* Si30C10O55H30 model of organosilicate glass (SiCOH) with a methyl-to-silicon ratio of 1:3, reaction Si-O + HBr → Si-Br + H-O of one molecule with one Si-O bond, one typical bond, r = 1.63 Å, θ(Si–O–Si) = 144°, nearest neighbors of attacked Si: 3 O and 1 C, of leaving O: 2 Si: r2SCAN on r2SCAN+rVV10 geometries (remark: the same calculation in r2SCAN+rVV10 missed its lab check on reaction energies; the glass is a bond-switching model; the attacked bond doesn't fully break) reaction energy (from the free gas and the empty glass, negative if favourable) 1.42 eV
* CH2-bridged OSG (SiCOH) with CH2 at 25% of the bridging sites (modeled as Si32C16O48H32), reaction Si-C + HBr → Si-Br + H-C of one molecule with one Si-C bond, attack at the Si of one SiO2C2 unit, 1.87 Å bond picked for low final-state energy, leaving C attached to 2 H and 2 Si at 103°, 114° and 116° to this bond: rev-vdW-DF2 on r2SCAN+rVV10 geometries (remark: the same calculation in r2SCAN+rVV10 missed its lab check on reaction energies; the glass is a bond-switching model) reaction energy (from the free gas and the empty glass, negative if favourable) -1.04 eV
* the reaction SiF2I2* → SiF2I* + I* on Si-terminated ZrSi2(021) (axes c < a < b): RPBE//rev-vdW-DF2 (remark: not checked against measurements) reaction energy (each species adsorbed separately) -1.43 eV
* Al(CH3)Cl* → AlCl* + CH3* on Al/Ru-terminated RuAl(110): optB88-vdW//rev-vdW-DF2 (remark: this method puts whole depositions too far uphill) reaction energy (each species adsorbed separately) 0.00 eV
* CH3OH* → CH3* + OH* on Ru(0001) precovered with 11.8 O atoms/nm², surface cell area 1.02 nm²: rev-vdW-DF2 (remark: not checked against measurements) reaction energy (each species adsorbed separately) 0.44 eV
* SiO2(101) (α-cristobalite, 4.9 single silanols/nm²), reaction O-SiH3* + O → O-SiH2* + OH (hydrogen abstraction by a radical; following O-H* + SiH3(NiPr2) → O-SiH3* + HNiPr2; the grafted Si is bonded to one O of the surface), 1.63 nm² supercell: RPBE//r2SCAN+rVV10 (remark: not checked against measurements) reaction energy (from the separated reactants to the separated products) -0.72 eV, reaction energy (from the separated reactants to the adsorbed products, before desorption) -0.98 eV, desorption energy of the gaseous product 0.25 eV
* otherwise chlorine-terminated Ge(001) 2x1 surface, reaction CH3* + H* → CH4(g) (recombinative desorption) at the two atoms of one dimer (Ge-CH3 and Ge-H), 2.56 nm² surface cell: rev-vdW-DF2//r2SCAN+rVV10 (remark: not checked against measurements) reaction energy (to the separated products) 0.74 eV, reaction energy (to the adsorbed products, before desorption) 0.51 eV, desorption energy of the gaseous product 0.23 eV
* the reaction NH* + O* → OH* + N* on Si/Ti-terminated Ti5Si3(0001): RPBE//rev-vdW-DF2 (remark: not checked against measurements; the program warned about an electronic state; an adsorbed atom has sunk below the surface) reaction energy (each species adsorbed separately) -0.41 eV
* reaction Al(C2H5)2(Cp)* → Al(C2H5)2* + (Cp)* on Al/Cu-terminated θ-CuAl2(101): r2SCAN+rVV10//rev-vdW-DF2 (remark: this method puts whole depositions too far uphill) reaction energy (each species adsorbed separately) -0.15 eV
* H loss from adsorbed SiH3Cl to give SiH2Cl* and H* on the Co/Si termination of CoSi(100) after preadsorption of 8.5 Cl atoms nm⁻², surface cell area 1.17 nm²: optB88-vdW//rev-vdW-DF2 (remark: not checked against measurements; the surface itself rearranges; an adsorbed state may be short-lived; the layer rearranges into a higher form than its reference, and a lower one may exist) reaction energy (each species adsorbed separately) 0.79 eV
* vitreous La2Hf2O7, reaction Hf-O + HF → Hf-F + H-O of one molecule with one Hf-O bond, one scissile bond (2.03 Å, chosen for a low TS), attacked Hf center bound to 6 O, leaving-group O to 1 Hf and 3 La at 87°, 95° and 96° to the scissile bond: r2SCAN on r2SCAN+rVV10 geometries (remark: the same calculation in r2SCAN+rVV10 missed its lab check on reaction energies; a learned potential made the glass; other bonds change too; the search is unsure in glasses with a metal; the molecule falls apart with no barrier; the attacked bond doesn't fully break; the energy may include a settling of the glass) reaction energy (from the free gas and the empty glass, negative if favourable) -1.28 eV
* decomposition of chemisorbed or physisorbed Hf(NH)Cl3 to surface-bound Hf(NH)Cl2 and Cl on Hf/N-terminated HfN(100): r2SCAN+rVV10//rev-vdW-DF2 (remark: this method puts whole depositions too far uphill) reaction energy (each species adsorbed separately) 0.63 eV
* detachment of the cod ligand from adsorbed Ir(cod), leaving adsorbed Ir and adsorbed cod, on Ir(100), cod: 1,5-cyclooctadiene: optB88-vdW//rev-vdW-DF2 (remark: this method puts whole depositions too far uphill) reaction energy (each species adsorbed separately) 0.50 eV
* the reaction AlH(Cp)* → AlH* + (Cp)* on Al-terminated D023-ZrAl3(110): optB88-vdW//rev-vdW-DF2 (remark: this method puts whole depositions too far uphill) reaction energy (each species adsorbed separately) 0.20 eV
* the reaction Al(Me-amd)* → Al* + Me-amd* on Al/Cu-terminated η2-CuAl(001) (axes b < c < a), Me-amd: N,N'-dimethylacetamidinate: optB88-vdW//rev-vdW-DF2 (remark: this method puts whole depositions too far uphill) reaction energy (each species adsorbed separately) -0.38 eV
* β-Si3N4(0001) with 6.0 × 10¹⁴ NH2/cm² and 6.0 × 10¹⁴ NH/cm², etch step (*N)2SnF2 + HF(g) + H2O(g) → (*N)SnF3···*NH + H2O(g) (HF adding across the Sn-N back bond, with H2O as the proton's relay; once the site has reacted with 1 HF; Sn in place of the reacting Si atom; the site also has a dative bond to *NH2), 1.50 nm² surface cell: r2SCAN+rVV10 (remark: not checked against measurements) reaction energy (from the separated reactants to the separated products) -0.97 eV, reaction energy (from the separated reactants to the adsorbed products, before desorption) -1.64 eV, desorption energy of the gaseous product 0.68 eV